Within DFT-r2SCAN, the (011̄1) surface plane of EuGe2-type CaSi₂ (P3̄m1) (top layer Si, then Ca) is found to have a tensile surface stress averaged over directions of 1.4 N/m. The (101) surface plane of ErZrSb (I4/mmm) (top layer half a layer of Zr, then Er) was studied in DFT-r2SCAN, where its tensile surface stress averaged over directions equals 1.0 N/m. Within DFT-r2SCAN, the (011) surface plane of Y₂AlSi₂ (Immm) (top layer half a layer of Al, then YSi) is found to have a tensile surface stress averaged over directions of 0.8 N/m. Within DFT-r2SCAN, the (001) surface plane of ThGeSe (I4/mmm) (top layer Se, then Th) is found to have a tensile surface stress averaged over directions of 2.3 N/m. The (100) surface of LaRhIrGe2 (P4/nmm) (ending in LaRhIrGe2 over LaRhIrGe2) was studied in DFT-r2SCAN, where its tensile surface stress averaged over directions equals 1.8 N/m. Within DFT-r2SCAN, the (001) surface of LaCuMnSe3 (P21/m) (ending in Se over MnSe) is found to have a tensile surface stress averaged over directions of 2.1 N/m. Within DFT-r2SCAN, the (0001) surface plane of ordered Hf₀.₂₅Zr₀.₇₅Ru (R3̄m) (top layer half a layer of Zr, then Ru, Zr, Ru and Hf) is found to have a tensile surface stress averaged over directions of 2.0 N/m. The (213̄4) surface plane of Sr₃RuO₆ (R3̄) (top layer Sr, then SrO₆, Sr and 2 Ru) was studied in DFT-r2SCAN, where its tensile surface stress averaged over directions equals -0.2 N/m. The (110) surface of CoGa2Al (Cmcm) (ending in Al over Co) was studied in DFT-r2SCAN, where its tensile surface stress averaged over directions equals 1.1 N/m. The (110) surface of EuNiGe2 (Cmcm) (ending in Eu over Ge) was studied in DFT-r2SCAN, where its tensile surface stress averaged over directions equals 1.3 N/m. Within DFT-r2SCAN, the (111̄) surface plane of ZnWO₄ (P2₁/c) (top layer 2 O, then O) is found to have a tensile surface stress averaged over directions of -2.8 N/m. Within DFT-r2SCAN, the (111) surface of Ca2ZnSi3 (Fmmm) (ending in ZnSi over 2 Ca) is found to have a tensile surface stress averaged over directions of 0.8 N/m. Within r2SCAN+rVV10, the (101̄0) surface plane of HgTe (P3₂21) (top layer Te, then Hg) is found to have a tensile surface stress averaged over directions of 0.2 N/m. The (100) surface of Sr3Au4Si4 (Immm) (ending in Sr3Au4Si4 over Sr3Au4Si4) was studied in DFT-r2SCAN, where its tensile surface stress averaged over directions equals 0.8 N/m. The (112) surface of La5MgRe3O16 (P-1) (ending in 2 O over O) was studied in DFT-r2SCAN, where its tensile surface stress averaged over directions equals 0.8 N/m. Within DFT-r2SCAN, the (100) surface of SrMg4Ag2 (P42/mnm) (ending in half a plane of Sr over Mg) is found to have a tensile surface stress averaged over directions of 0.2 N/m. Within DFT-r2SCAN, the (104) surface plane of Sc₄RuPt₃ (P4/mmm) (top layer Sc₄RuPt₃, then Sc₄RuPt₃) is found to have a tensile surface stress averaged over directions of 2.4 N/m. Within DFT-r2SCAN, the (101) surface plane of EuCr₂As₂ (I4/mmm) (top layer As, then Cr) is found to have a tensile surface stress averaged over directions of 0.4 N/m. Within DFT-r2SCAN, the (101) surface plane of Y₂Ni₂Ga (Immm) (top layer half a layer of Ga, then Y) is found to have a tensile surface stress averaged over directions of 1.5 N/m. Within r2SCAN+rVV10, the (101̄7) surface plane of BiSiSe₃ (R3̄) (top layer Se, then Se (out of SiSe), Si (out of SiSe), BiSe and Se) is found to have a tensile surface stress averaged over directions of 0.3 N/m. The (100) surface plane of MgB₂O₄ (C2/c) (top layer B, then 2 O) was studied in DFT-r2SCAN, where its tensile surface stress averaged over directions equals 1.9 N/m. The (110) surface plane of rock-salt SrSe (top layer half a layer of SrSe, then SrSe) was studied in r2SCAN+rVV10, where its tensile surface stress averaged over directions equals 0.4 N/m. Within DFT-r2SCAN, the (001) surface plane of SmPd₂Ge₂ (I4/mmm) (top layer half a layer of Sm, then Ge) is found to have a tensile surface stress averaged over directions of 0.9 N/m. The (0001) surface plane of Ce₅AgSn₃ (P6₃/mcm) (top layer half a layer of Ce₂Ag, then Ce₃Sn₃) was studied in DFT-r2SCAN, where its tensile surface stress averaged over directions equals 0.5 N/m. The (101̄) surface plane of alpha-LaS₂ (top layer La, then S) was studied in DFT-r2SCAN, where its tensile surface stress averaged over directions equals 0.1 N/m. The (101̄1) surface plane of CaVO₃ (R3̄c) (top layer half a layer of CaO, then O) was studied in DFT-r2SCAN, where its tensile surface stress averaged over directions equals -0.9 N/m. Within DFT-r2SCAN, the (110) surface plane of Ca₅Au₂ (C2/c) (top layer Ca, then Au) is found to have a tensile surface stress averaged over directions of 0.4 N/m. The (001) surface plane of ScGa₂ (Imma) (top layer Sc, then 2 Ga) was studied in DFT-r2SCAN, where its tensile surface stress averaged over directions equals 0.9 N/m. Within r2SCAN+U, the (0001) surface of NiPdO3 (R-3) (ending in Ni over 3 O) is found to have a tensile surface stress averaged over directions of -0.7 N/m. The (103) surface plane of CaNi₂P₂ (I4/mmm) (top layer Ni, then P) was studied in DFT-r2SCAN, where its tensile surface stress averaged over directions equals 0.8 N/m. Within DFT-r2SCAN, the (110) surface of LaPt (Cmcm) (ending in La over Pt) is found to have a tensile surface stress averaged over directions of 1.3 N/m. The (100) surface plane of MoN (Pnma) (top layer N, then 2 Mo) was studied in DFT-r2SCAN, where its tensile surface stress averaged over directions equals -0.8 N/m.